Simulation summary

Task: estimate the PBEsol result for TiAuGa [F-43m] (remark: doubtful).
Answer: reciprocal of the direction-averaged inverse hole effective mass 0.927 m0

Task: estimate the PBEsol result for tetragonal MoTi3Si2 [No. 123] (remark: doubtful: differences from other cells or methods may come from unequal k-meshes, smearings or other settings).
Answer: intrinsic resistivity at 300 K 71 μΩ·cm

Q: What does PBEsol give for In2Ge2Ga2Te5Se [Amm2]?
A: The ΔHf is -0.2 eV/atom.

Q: What does r2SCAN give for Ti3Te [Pm-3n]?
A: The atomic volume is 17 Å3/atom.